First-principles data

Q: What does optB88-vdW//r2SCAN+rVV10 give for the reaction [C7H17NO2Si]H* + MoCl5 → [C7H17NO2Si]MoCl4* + HCl at a full inhibitor layer of (3-aminopropyl)triethoxysilane (bound by APTES + H* → SiC7H18NO2* + C2H6O; 1.4 per nm²) on amorphous SiO2 with 4.1 OH/nm² (slab cell with a surface area of 1.45 nm²) (remark: not checked against measurements; an unconfirmed saddle; one patch of a glass that a learned potential made; the slab has a lower form)?
A: The ΔE_TS (vs. separated reactants) is -0.29 eV and the activation barrier from the adsorbed state is 0.58 eV.